The (11-20) surface of CeMg2Rh3 (P-3m1) was studied in DFT-r2SCAN, where its CO adsorption energy using the regularized-restored SCAN (r²SCAN) functional equals -1.90 eV.
GaIr₃U₂ (P6₃/mmc) was studied in DFT-r2SCAN, where its magnetic moment equals 0.65 Bohr magnetons per atom.
Within DFT-r2SCAN, the (201) surface of Ca6Cu2Sn7 (C2/m) is found to have a r2SCAN E_ads(CH₄, molecular) of -0.22 eV.
Within G₀W₀@r2SCAN, CsHf2Br9 (P2/c) is found to have a smallest direct quasiparticle gap from G0W0 on top of r2SCAN of 5.49 eV and an energy difference between the lowest direct and fundamental quasiparticle gaps (G₀W₀, r²SCAN starting point) of 0.10 eV.